First-principles data

optB88-vdW//rev-vdW-DF2 gives NH2NH* → NH2* + NH* on Mo(110) (remark: the same calculation in rev-vdW-DF2 missed its lab check) an energy barrier for the surface reaction from the adsorbed initial state of 0.41 eV. optB88-vdW//rev-vdW-DF2 gives the reaction CCHCH2CCCHCHC* → CCHCH2CC* + CHCHC* on Ru(0001) (remark: the same calculation in rev-vdW-DF2 missed its lab check) an energy barrier for the surface reaction from the adsorbed initial state of 1.21 eV. RPBE//rev-vdW-DF2 gives Rh(111): cyclo[CCH(O)CH2CH2CCHCH2CH]* → cyclo[CCH(O)CH2CH2CCHCHCH]* + H* an energy barrier for the surface reaction from the adsorbed initial state of 0.60 eV.